Calculated properties

Calculations on the reaction O-H* + Hf(NMe2)4 → O-Hf(NMe2)3* + HNMe2 (Hf(NMe2)4 = tetrakis(dimethylamido)hafnium) at a full inhibitor layer of butylphosphonic acid (bound by BuPO3H2 + OH* → PC4H10O3* + H2O; 3.4 per nm²), less one molecule per cell, on amorphous TiO₂ with 4.1 OH/nm² (1.46 nm² cell) with HSE06-D3(BJ)//r2SCAN+rVV10 (remark: not checked against measurements; one patch of a glass that a learned potential made; the reference layer relaxed to a lower form; the separated products may be too high) yield a net reaction energy with reactants and products at infinite separation of 0.92 eV.
With r2SCAN with a full core hole, we obtain for an O atom (of a hydroxyl; neighbours In at 2.12 Å (which has 7 O), In at 2.18 Å (6 O); H at 0.992 Å; 0.99 Å from the defect) at interstitial H (charge +1; as a hydroxyl; nearest metals In at 2.4 Å, In at 2.8 Å, Zn at 2.8 Å, In at 2.8 Å and In at 2.9 Å) in amorphous multicomponent oxide with In, Ga and Zn cations in a mole ratio of 3:1:1 (1 eV broadening, energy scale calibrated to ZnO's measured peak) (remark: such values missed their lab check; a learned potential made the glass) an oxygen K-edge XAS onset (0.25 Mb cross-section threshold) of 532.84 eV, an O K-edge absorption centroid position in the 528–548 eV window of 539.50 eV, an O K-edge XANES peak energy (peak 1 of 4) of 534.4 eV, an E_peak (O K-edge XAS, 2nd of 4 peaks) of 536.2 eV, a hν at O K-edge XAS peak 3 of 4 of 539.3 eV and a X-ray absorption peak energy E_p (O K edge, 4th of 4 peaks) of 541.2 eV.
Calculations on gaseous IrCl(CO) (name: carbonylchloroiridium) with ωB97M-V without VV10//ωB97X-D3(BJ) (remark: not checked against measurements) yield a mean electronic polarisability at zero frequency of 10.2 Å3.
With PBEsol, we obtain for Pca2₁ ZrO₂ with 6.25% Ti on the cation sites ((001) film at -2% biaxial strain, one quasi-random Zr30Ti2O64 cell, single domain, axis 1 the long one and 3 along the polarization as counted from fluorite) (remark: not checked against measurements) an elastic stiffness coefficient c44 (Voigt notation) of 82 GPa, an elastic stiffness coefficient c55 (Voigt notation) of 92 GPa and an elastic stiffness coefficient c66 (Voigt notation) of 137 GPa.